Calculated properties

| compound | symmetry | system | functional | remark | result |
|---|---|---|---|---|---|
| Sc$_5$GeTe$_4$(100) surface | I4/m | film thickness 4.6 Å | HSE03 | - | work function 3.49 eV |
| Rh$_4$LaMg | F$\bar{4}$3m | neutral antisite Mg on the La sublattice, 24-atom supercell, elemental reference states | GGA-PBEsol | - | formation energy 1.30 eV |
| HfTeSe$_4$ | C2/m | free-standing 2D crystal, 2 layers thick | r²SCAN | - | ionization energy 5.66 eV |
| InGaSeTe | - | Mg substituting for In in a sheet, 1 in 9 | GGA-PBEsol | doubtful | substitution energy -0.13 eV |
| CuIr$_3$ | C2/m | neutral Cu vacancy, periodic cell with 36 atoms | r²SCAN | - | mean outward shift of the defect site's first shell of neighbours -0.030 Å; largest shift of a host atom 0.049 Å |
| SnPd$_2$Hf | - | (110) thin film, about 9 Å thick, with zirconium in place of the outermost hafnium | HSE | - | computed band gap 0.00 eV |
| Li6PO5Cl | F-43m | neutral Li vacancy, 52-atom cell, from the pure elements | SevenNet-0 (machine-learned potential) | - | formation energy 3.81 eV |
| Os$_3$O$_6$Br$_5$Cl | Fmm2 | - | rev-vdW-DF2 | doubtful: it relaxed to a cell whose proportions differ from the given one's by over 8% | formation energy -0.78 eV/atom |
| Au$_4$PdCa$_5$ | - | (110) thin film, about 8 Å thick, with copper in place of the outermost gold | HSEsol | - | computed band gap 0.00 eV |
| VS2 | P63mc | Bi substituting for V, 1 in 8 | SCAN | - | density of states within about 0.4 eV of the Fermi level 0.463 states/eV per atom; spin polarisation near the Fermi level 73.94 %; net spin moment of the cell 7.491 μB; largest spin moment on one atom 1.295 μB |
| Ba3Al5 | P63/mmc | neutral Ba vacancy (14-fold site), 32-atom cell | HSE | - | density of states within about 0.4 eV of the Fermi level 0.408 states/eV per atom |
| InCa$_3$Na$_3$P$_4$ | P6$_3$mc | neutral Ca vacancy, 44-atom supercell, elemental reference states | optB88-vdW | doubtful: it includes the strain energy of another functional's geometry | formation energy 4.01 eV |
| AgCuSb$_2$ | Pm | - | PET-OMat-S (machine-learned potential) | - | volume 21.1 Å³/atom |
| PdIr$_8$ | I4/mmm | - | PBEsol+DMFT | - | computed band gap 0.00 eV |
| Hf$_2$Sb | I4/mmm | substitutional Bi impurity at the Sb site, sublattice concentration 1/16 | vdW-DF2 | doubtful: it includes the strain energy of another functional's geometry | substitution energy 0.74 eV |
| YCuBi2 | P4/nmm | - | r²SCAN | - | volume 24.7 Å³/atom |
| ordered SnS$_{0.5}$Te$_{0.5}$ | Pmc2$_1$ | substitutional Se impurity at the Te site, sublattice concentration 1/8 | r²SCAN | - | lattice constant a 4.156 Å; lattice constant b 4.851 Å; lattice constant c 11.77 Å; mean distance from the doped site to its 6 nearest neighbours 3.130 Å; change in volume per atom -1.141 % |
| Pb3SnS3Se | R3m | (11-20) surface, 6.3 Å film | GGA-PBEsol | doubtful: the cell's symmetry or starting geometry may have kept it from a lower structure | surface energy 0.50 J/m2 |
| ScNbO4 | C2/m | (110) surface, 11.1 Å film | r2SCAN+rVV10 | - | electron affinity 3.40 eV |
| RuY$_8$ | P$\bar{6}$2m | neutral interstitial Ru, periodic cell with 27 atoms | r²SCAN | - | density of states within about 0.4 eV of the Fermi level 1.127 states/eV per atom |
| PdPtFe$_3$Mn(110) surface | Pmm2 | film thickness 6.4 Å | HSE | doubtful: it includes the strain energy of another functional's geometry | surface energy 1.58 J/m2 |
| HfBa$_4$O$_6$ | R$\bar{3}$c | substitutional Ta impurity at the Hf site, sublattice concentration 1/4 | SOGGA | - | net spin moment of the cell 1 μB; largest spin moment on one atom 0.093 μB |
| WTa$_6$C$_7$ | C2/m | neutral W vacancy, 56-atom supercell, elemental reference states | r²SCAN | doubtful | formation energy 1.03 eV |
| Sn$_2$AuPdLa | P4/nmm | - | r2SCAN+SOC | - | density of states within about 0.2 eV of the Fermi level 0.387 states/eV per atom |
| Sn$_4$Pd$_3$(10$\bar{1}$1) surface | R$\bar{3}$m | film thickness 11.0 Å | r²SCAN | - | surface energy 0.77 J/m2 |
| ordered Mg$_{0.5}$Zn$_{0.5}$Se | Cm | - | GW (G₀W₀@PBE) | - | computed widest gap near the Fermi level 2.993 eV; computed gap between filled and empty levels 2.993 eV |
| CaPS3 | R-3 | sheet, 2 layers | HISS | - | computed smallest direct gap 4.457 eV; hole mass (harmonic mean over directions) 2.501 m_e |
| AgNaC$_2$(110) surface | P4/mmm | film thickness 13.1 Å | GGA-PBEsol | - | surface energy 0.18 J/m2 |
| GaCrInF$_6$ | C2 | neutral interstitial Ga, periodic cell with 27 atoms | HSE | - | computed widest gap near the Fermi level 2.546 eV; computed gap between filled and empty levels 2.546 eV; net spin moment of the cell 11 μB; largest spin moment on one atom 3.292 μB |
| orthorhombic zinc silicon nitride | - | substitutional Ru impurity at the Zn site, doped with 12.5% ruthenium | r²SCAN | - | net spin moment of the cell 2 μB; largest spin moment on one atom 1.239 μB |
| FrGaS2 | C2/c | - | GGA-PBEsol | without LO-TO splitting | highest zone-center phonon frequency 381 cm-1 |
| AgTi$_{15}$C$_{16}$ | Im$\bar{3}$m | - | LDA | - | density of states within about 0.4 eV of the Fermi level 0.219 states/eV per atom |